Simulation summary

Calculations on the gas-phase dissociation SbCl2(OiPr)⁺ → SbCl(OiPr)⁺ + Cl with ωB97M-V//ωB97X-D3(BJ) (remark: not checked against measurements; the ion is at best metastable) yield a 0 K dissociation energy of 1.50 eV.

With LAK + Landauer transport, we obtain for substitutional Ti on the Sc sublattice at the Σ11 (113)[1-10] symmetric tilt boundary in L12 Al₃Sc (boundary loaded with 0.9 solute atoms per nm²) (remark: the same calculation in r2SCAN missed its lab check on pure metals' clean boundaries; may not be converged) a change in specific resistance relative to the clean grain boundary of -0.030 fΩ m², an area-normalized resistance of 1.75 fΩ m², an electron reflection coefficient R (mean) of 49.9 % and a ballistic Landauer conductance per unit area of 0.2859 ×10¹⁵ S/m².

Calculations on a surface O atom (bonded to 3 Hf, and to Co of the adsorbate; 1.2 Å below the adsorbate-free surface's top heavy atom) beside the adsorbed product of the step Co(CO)3(NO) → Co(CO)2(NO)* + CO on (-111)-oriented monoclinic HfO₂ after surface hydroxylation (2.3 × 10¹⁴ terminal and 2.3 × 10¹⁴ bridging OH groups/cm²) (adsorbed at a surface density of 0.76 × 10¹⁴ per cm²) with PBEsol ΔSCF on r2SCAN+rVV10 geometries (remark: its lab check passed, but had no case like this; the product may have lower forms; less sure, as electrons probably drifted into a level that the hole pulls down) yield an O 1s BE (vs. E_vac of the adsorbate-free surface, one-point calibration to experiment) of 535.80 eV and an O 1s binding energy shift relative to the substrate peak of 0.46 eV.

Calculations on Sn(Cd) in zinc-blende cadmium(II) telluride (space group No. 216) (global-minimum configuration found for each charge state) with DD-r2SCAN (remark: not checked against measurements) yield an isotropic elastic dipole in charge state +1 with the Fermi level at the VBM (positive for lattice expansion) of 4.3 eV.